First-principles data

a-In-Zn-O (cation ratio In:Zn = 5:1), In atom (bonded to 6 O; 2.96 Å from the defect) at an O vacancy holding two H (charge +2; as one H on metal and a hydroxyl; the missing O was bonded to 3 In; nearest metals In at 1.9 Å, In at 2.2 Å, In at 2.7 Å, In at 3.1 Å and In at 3.3 Å) | DFT-r2SCAN (remark: not checked against measurements; a learned potential made the glass; without the cell's charged background, about 0.2 eV higher per unit of positive charge; with the core hole its sign may differ) | initial-state In 1s binding-energy shift (relative to its element's mean in the defect-free film): -0.16 eV | initial-state In 1s binding-energy shift (relative to the same atom without the defect): 0.42 eV
a-Ga-Zn-O (cation ratio Ga:Zn = 1:1), O atom (bonded to 2 Ga and 2 Zn; 3.39 Å from the defect) at interstitial H (charge +1; as a hydroxyl; nearest metals Ga at 2.4 Å, Zn at 2.4 Å, Ga at 2.7 Å, Ga at 2.7 Å and Zn at 2.9 Å) | DFT-r2SCAN (remark: not checked against measurements; a learned potential made the glass; includes a lasting rearrangement of the glass; without the cell's charged background, about 0.2 eV higher per unit of positive charge; with the core hole its sign may differ) | initial-state O 1s binding-energy shift (relative to its element's mean in the defect-free film): 0.08 eV | initial-state O 1s binding-energy shift (relative to the same atom without the defect): 0.04 eV
m-hafnium(IV) oxide, V(Hf)-V(O), 3-fold Hf-coordinated O site, mean distance 2.08 Å, total magnetic moment 0 μB for q = 0 and 1 μB for q = -1, metastable configuration for q = 0 | DFT-r2SCAN (remark: one charge is never the lowest (negative U); this method missed its lab check) | transition level above valence band (0/-1): 0.92 eV | transition level below conduction band (0/-1): 3.66 eV
cubic Y2O3 (space group Ia-3), Si on Y's site, on the Y site with 6 O neighbours at a mean 2.28 Å, net spin 1 μB at charge 0 and 0 μB at charge -1, in a metastable form at charge 0 | DFT-HSE06 (remark: it has rearranged away from the named sites; one charge is never the lowest (negative U)) | mass-weighted displacement ΔQ between the charge states (0/-1): 2.40 amu^½ Å | largest displacement of an atom between the charge states (0/-1): 0.15 Å
the reactant complex of the gas-phase protolysis Rh(Me-amd)(CO)2 + N2H4 → Rh(NH2NH)(CO)2 + HMe-amd, singlet; HMe-amd: N,N'-dimethylacetamidine, Me-amd: N,N'-dimethylacetamidinate | PW6B95-D3(BJ)//ωB97X-D3(BJ) (remark: not checked against measurements) | enthalpy at 298 K relative to the separated reactants: -15.4 kJ/mol
vapor-phase elimination of atomic H from MgH(NiPr2) to give Mg(NiPr2) | B2GP-PLYP-D3(BJ)//ωB97X-D3(BJ) (remark: not checked against measurements) | bond dissociation energy at 0 K: 2.94 eV
reaction Al(CH3CH(CH2)CH3)2(Cp)* → Al(CH3CH(CH2)CH3)(Cp)* + CH3CH(CH2)CH3* on Al-terminated Ni2Al3(10-11) | rev-vdW-DF2 | Al-C distance in the transition state (breaking bond): 2.71 Å | magnitude of the transition state's imaginary frequency (rigid slab): 76 cm-1 | net Bader charge on the adsorbate in the transition state: -1.98 e | zero-point correction to the forward barrier: 0.01 eV
rock-salt TaC (space group Fm-3m), Ni on Ta's site next to a vacancy of Ta, in the lowest form on its migration path | DFT-r2SCAN (remark: a rival form or path lies close; not checked against measurements) | lowest principal value of the elastic dipole (positive if it expands the crystal): -10.4 eV | middle principal value of the elastic dipole (positive if it expands the crystal): -4.8 eV | highest principal value of the elastic dipole (positive if it expands the crystal): -1.5 eV
β-Ga2O3 (space group C2/m), Pd on Ga's site, on the Ga site with 6 O neighbours at a mean 2.00 Å, net spin 1 μB at charge 0 and 2 μB at charge -1 | r2SCAN + one-dimensional multiphonon theory with HSE06 coupling (remark: such values missed their lab check badly, and real capture can be far faster) | direct multiphonon capture cross-section at 300 K (electron capture at charge 0): 9.2e-17 cm²
zinc-blende ZnSe (space group F-43m), F migration by the interstitial mechanism, path: the lowest for long-range travel, charge -1 | DFT-HSE06 (remark: not checked against measurements) | lowest principal value of the saddle's elastic dipole less the ground state's orientation average (positive if it expands the crystal): -3.8 eV | middle principal value of the saddle's elastic dipole less the ground state's orientation average (positive if it expands the crystal): -2.4 eV | highest principal value of the saddle's elastic dipole less the ground state's orientation average (positive if it expands the crystal): 4.8 eV
nickel interstitial in amorphous In2O3, charge q = -1, E_F − E_VBM = E_g/2, mean of the per-cell minimum-energy sites | HSE06 on r2SCAN geometries (remark: not checked against measurements; a learned potential made the glass; charge or spin leaves the guest in some cells; an electronic state is unsure) | solution energy (against a free Ni atom): -2.36 eV
a-In-Ga-O (cation ratio In:Ga = 1:2), H atom (neighbours Ga at 1.59 Å (which has 3 O), Ga at 2.00 Å (4 O); nearest O at 2.52 and 2.55 Å) at an O vacancy holding one H (charge -1; as H on metal; the missing O was bonded to 3 Ga; nearest metals Ga at 1.6 Å, Ga at 2.1 Å, Ga at 2.9 Å, In at 3.1 Å and In at 3.4 Å) | LAK on r2SCAN geometries (remark: such values missed their lab check, which had only other elements; a learned potential made the glass; metals trap two of the electrons, and in HSE06 such forms are almost never as stable as charge +1; includes a lasting rearrangement of the glass) | quadrupole coupling C_Q of ²H: 0.088 MHz | field-gradient asymmetry η: 0.11